Computed values

We ran r²SCAN on HSE06 geometries on a Hᵢ center in α-aluminum(III) oxide (charge 0, spin 1/2, about S6 symmetry, nucleus: Al with 6 O at 1.85 to 1.98 Å, 2.77 Å from the atom with the most spin, mean of 6 alike) (remark: this charge is never the stable one) and found that its quadrupole coupling eQVzz/h of ²⁷Al is 1.66 MHz and its net spin on the atom (in its Voronoi cell) is -0.001 electrons. We ran r²SCAN on HSE06 geometries on a Hᵢ center in wurtzite aluminium nitride (charge 0, spin 1/2, about C3v symmetry, nucleus: Al with 4 N at 1.89 Å, 3.8 Å from the atom with the most spin, mean of 3 alike) (remark: this charge is never the stable one) and found that its quadrupole coupling eQVzz/h of ²⁷Al is 1.54 MHz and its net spin on the atom (in its Voronoi cell) is 0.003 electrons.